Simulation summary

Ag<sub>6</sub>TeO<sub>6</sub> in R-3, No. 148 | SevenNet-0 (machine-learned potential) (remark: doubtful: it relaxed to a cell whose proportions differ from the given one's by over 8%) | stiffness matrix element C44 16.98 GPa | ν<sub>H</sub> 0.388 | longitudinal sound velocity v<sub>l</sub> (polycrystalline) 2.858 km s⁻¹ | polycrystalline shear wave velocity 1.225 km s⁻¹ | elastic-constant Debye temperature T<sub>D</sub> 165.4 K
Cu<sub>2</sub>AgSn<sub>2</sub> in P-3m1, No. 164 | PET-OMAD-S (machine-learned potential) | stiffness matrix element C44 15.13 GPa | ν<sub>H</sub> 0.432 | longitudinal sound velocity v<sub>l</sub> (polycrystalline) 3.303 km s⁻¹ | polycrystalline shear wave velocity 1.145 km s⁻¹ | elastic-constant Debye temperature T<sub>D</sub> 147.1 K
HfPdGe<sub>2</sub> in P4/mmm, No. 123 | SevenNet-0 (machine-learned potential) | stiffness matrix element C44 33.15 GPa | ν<sub>H</sub> 0.401
GaB2As2Sb in I-4m2 | LDA | stiffness matrix element C44 88.73 GPa | ν<sub>H</sub> 0.211 | empirically estimated Vickers hardness 11.39 GPa | longitudinal sound velocity v<sub>l</sub> (polycrystalline) 5.985 km s⁻¹ | polycrystalline shear wave velocity 3.623 km s⁻¹ | elastic-constant Debye temperature T<sub>D</sub> 459.3 K
BaSe<sub>2</sub>S in P-42<sub>1</sub>m, No. 113 | PET-OMat-S (machine-learned potential) | stiffness matrix element C44 14.54 GPa | ν<sub>H</sub> 0.298 | longitudinal sound velocity v<sub>l</sub> (polycrystalline) 3.216 km s⁻¹ | polycrystalline shear wave velocity 1.726 km s⁻¹ | elastic-constant Debye temperature T<sub>D</sub> 186.8 K
PtAuNi2Si2 in P3m1 | PET-OMat-S (machine-learned potential) | stiffness matrix element C44 39.81 GPa | ν<sub>H</sub> 0.360 | longitudinal sound velocity v<sub>l</sub> (polycrystalline) 4.214 km s⁻¹ | polycrystalline shear wave velocity 1.970 km s⁻¹ | elastic-constant Debye temperature T<sub>D</sub> 272.5 K
BaInGeH in P3m1 | PET-OMAD-S (machine-learned potential) | stiffness matrix element C44 32.95 GPa | ν<sub>H</sub> 0.213 | longitudinal sound velocity v<sub>l</sub> (polycrystalline) 3.617 km s⁻¹ | polycrystalline shear wave velocity 2.183 km s⁻¹ | elastic-constant Debye temperature T<sub>D</sub> 252.2 K
NbCoGa<sub>2</sub> in P4/mmm, No. 123 | PET-OMat-S (machine-learned potential) | stiffness matrix element C44 95.17 GPa | ν<sub>H</sub> 0.312 | longitudinal sound velocity v<sub>l</sub> (polycrystalline) 5.332 km s⁻¹ | polycrystalline shear wave velocity 2.789 km s⁻¹ | elastic-constant Debye temperature T<sub>D</sub> 382.4 K
NiPtBi<sub>2</sub> in P-3m1, No. 164 | SevenNet-0 (machine-learned potential) | stiffness matrix element C44 29.56 GPa | ν<sub>H</sub> 0.401 | longitudinal sound velocity v<sub>l</sub> (polycrystalline) 3.265 km s⁻¹ | polycrystalline shear wave velocity 1.329 km s⁻¹ | elastic-constant Debye temperature T<sub>D</sub> 160.6 K
RbLiCaTe<sub>2</sub> in I-4m2, No. 119 | PET-OMAD-S (machine-learned potential) | stiffness matrix element C44 2.08 GPa | ν<sub>H</sub> 0.335
Cd<sub>2</sub>AsI in I-42d, No. 122 | PET-MAD-S 1.6 (machine-learned potential) | stiffness matrix element C44 13.56 GPa | ν<sub>H</sub> 0.344 | longitudinal sound velocity v<sub>l</sub> (polycrystalline) 2.896 km s⁻¹ | polycrystalline shear wave velocity 1.413 km s⁻¹ | elastic-constant Debye temperature T<sub>D</sub> 145.7 K
RuNiZnGa in F-43m, No. 216 | HSE06 | stiffness matrix element C44 111.8 GPa | ν<sub>H</sub> 0.298 | longitudinal sound velocity v<sub>l</sub> (polycrystalline) 5.668 km s⁻¹ | polycrystalline shear wave velocity 3.040 km s⁻¹ | elastic-constant Debye temperature T<sub>D</sub> 433.7 K